First-principles data

Mn2Ga2Se5 [P-3m1] by rVV10 (remark: not the ground state) -> elastic modulus C33 63.03 GPa, elastic modulus C44 12.87 GPa, largest local magnetic moment (spin contribution) 4.260 μ_B, VRH Poisson's ratio 0.280
TaRuAu [I4mm], (110) surface, 11.7 Å film by WC -> E_vac − E_F 4.85 eV
Pb2CdS3 [Immm], neutral S vacancy (site 2 of 2), 30-atom cell, from the pure elements by DFT-HSE06 (remark: doubtful: it includes the strain energy of another functional's geometry) -> E_form 2.34 eV
WMoS2Se2 [C2/m], freestanding sheet, 3 layers by rev-vdW-DF2 (remark: doubtful) -> E_vac − E_VBM 4.81 eV
PbBrI [P-62m] by PET-OMat-S+D3(BJ) (machine-learned potential) -> arithmetic mean of the Voigt and Reuss shear moduli 9.17 GPa, E_Hill 25.39 GPa, elastic modulus C11 45.26 GPa, elastic modulus C12 37.18 GPa, elastic modulus C13 30.98 GPa, elastic modulus C33 43.28 GPa
YPd2Al3 [P6/mmm], Cd substituting for Al, 1 in 18 by r²SCAN+rVV10 -> energy of substitution 1.03 eV
RhCo2Pt [I-4m2], (100) surface, 3.7 Å film by DFT-PBEsol -> surface formation energy 2.55 J m-2
Hf2ZrSeTe5 [P3m1], Bi substituting for Hf (next to 6 Te), 1 in 8 by r²SCAN+D3(BJ) -> cell parameter a 3.971 angstrom, c 20.06 angstrom, mean dopant–neighbour distance over the 6 closest atoms 3.031 angstrom, change in average atomic volume 1.908 %
Cr8B3C [P422] by DFT-r2SCAN -> D_calc 7.003 g/cm^3, average nearest-neighbour interatomic distance 2.140 angstrom, cell parameter a 5.072 angstrom, c 4.245 angstrom, average nearest-neighbor distance around B (CN = 10) 2.164 angstrom, average nearest-neighbor distance around C (CN = 10) 2.144 angstrom
HgSnAs2 [I-42d], neutral As antisite on the Hg site, 32-atom cell by DFT-HSE06 -> calculated highest occupied to lowest unoccupied eigenvalue gap 0.000 eV
TiPt4S10 [P-3m1], neutral S vacancy (site 4 of 5), 45-atom cell by PBE0 -> calculated largest spacing between adjacent energy levels near the Fermi level 1.001 eV, calculated highest occupied to lowest unoccupied eigenvalue gap 1.001 eV
YSc6InN8 [R3m], neutral N vacancy (site 8 of 8), 48-atom cell, from the pure elements by DFT-HSE06 (remark: doubtful: it includes the strain energy of another functional's geometry) -> E_form 3.70 eV